Simulation summary

According to DFT-r2SCAN, CsAlF4 (P4/mmm, tetragonal) has a mass per unit volume of 4.36 g/cm³, a signed distance to the hull of all other phases (positive above) of 10 meV atom⁻¹ and an atomization energy per atom of 4.94 eV/atom.
According to DFT-PBE, Li2EuGeS4 (I-42m, tetragonal) has an atomic volume of 20.8 Å^3/atom.
At the DFT-HSE06 level, Pr2(O2)3 (R-3c, rhombohedral) (remark: 4f levels left out) shows a calculated bandgap of 5.65 eV.
At the DFT-r2SCAN level, SrZn2As2 (P-3m1) shows a B0 of 61 GPa.
At the r2SCAN+U level, KFeOF2 (Cm, monoclinic) shows a mass per unit volume of 3.84 g/cm³ and a signed distance to the hull of all other phases (positive above) of 55 meV atom⁻¹.
Experiment gives BPO4 (I-4) a size of the birefringence of 0.0056 (at 589 nm). Experiment gives BPO4 (quartz type, P3121) a refractive index of 1.642 (at 589 nm). At the an independent-particle absorption spectrum (r2SCAN, shifted to G0W0's gap) level, BPO4 (P-43n, cubic) (gap: G0W0, wavelength: 157, thickness: 500) shows a calculated absorption onset relative to the band gap of 1.20 eV, a real refractive index (157 nm) of 1.54 and a birefringence Δn at 157 nm of 0.000.
Experimentally, Cu2Sb (P4/nmm) has a Young's modulus of 101 GPa (intermetallic grain in 70Bi-20Sb-10Cu solder, nanoindentation). According to DFT-r2SCAN, Cu2Sb (P4/nmm, tetragonal) has a modulus of rigidity of 40 GPa and a Young's modulus E of 107 GPa.
According to DFT-HSE06, KTl3F6 (R3, rhombohedral) has an atomic volume of 20.9 Å^3/atom.
According to DFT-r2SCAN, SrCuCrF7 (Imma) has a largest atomic magnetic moment of 2.39 Bohr magnetons, a magnetization of 0.00 T and a lowest energy among non-FM spin configurations, referenced to FM of -22 meV per magnetic atom.
At the diffusion Monte Carlo on cohesion (with LDA's fixed nodes, against r2SCAN) level, vacancy-ordered double perovskite Cs2TeBr6 shows a ΔE_coh (DMC − DFT) of 0.03 eV/atom.
According to r2SCAN+rVV10, Tl6SnI10 (R3) has a mass per unit volume of 6.59 g/cm³, a signed distance to the hull of all other phases (positive above) of 21 meV atom⁻¹ and an atomization energy per atom of 2.50 eV/atom.
At the r2SCAN+U level, Li4CoO4 (Cmcm, orthorhombic) shows a ΔEf of -1.75 eV/atom.
According to r2SCAN+rVV10, rhombohedral LaGaO3 (R-3c, rhombohedral) has a net magnetic moment μ of 0.00 μ_B/atom.
At the r2SCAN+rVV10 level, CsMgScTeSe2 (Cmcm, orthorhombic) shows an atomic volume of 31.7 Å^3/atom.
At the DFT-r2SCAN level, Li4ZrTiO6 (P2/c, monoclinic) shows a net magnetic moment μ of 0.00 μ_B/atom.
At the DFT-r2SCAN level, KMn2O4 (P21/m, monoclinic) shows a mass per unit volume of 3.77 g/cm³, a signed distance to the hull of all other phases (positive above) of -33 meV atom⁻¹ and an atomization energy per atom of 4.76 eV/atom.
At the r2SCAN+rVV10 level, RbCoO2 (P4/nmm, tetragonal) shows a largest atomic magnetic moment of 2.58 Bohr magnetons and a magnetization of 0.00 T.
At the DFT-r2SCAN level, Cs3OCl (R-3, rhombohedral) shows a net magnetic moment μ of 0.00 μ_B/atom.
According to r2SCAN+U, Ba2WMoO6 (I4/mmm, tetragonal) (remark: the magnetic order is undecided) has a largest atomic magnetic moment of 1.62 Bohr magnetons and a magnetization of 0.00 T.
According to r2SCAN+rVV10, Rb2ReI2Br4 (I4/m, tetragonal) has a ΔEf of -1.08 eV/atom.
In the lab, CrCl2 (Pnnm) shows a density of 2.93 g/cm³. At the r2SCAN+U level, CrCl2 (R-3, rhombohedral) shows a mass per unit volume of 2.83 g/cm³ and a signed distance to the hull of all other phases (positive above) of 85 meV atom⁻¹.
Experiment gives CsK2Sb (Fm-3m) a band gap of 1.0 eV (cubic, p-type photocathode). According to r2SCAN with spin-orbit coupling, cubic CsK2Sb has a r2SCAN+SOC band gap of 1.45 eV.
At the DFT-PBE level, SrHgSn (P63mc, hexagonal) shows an atomic volume of 29.9 Å^3/atom.
At the r2SCAN+U level, MgFeMo2O8 (P2/c, monoclinic) shows a mass per unit volume of 5.03 g/cm³.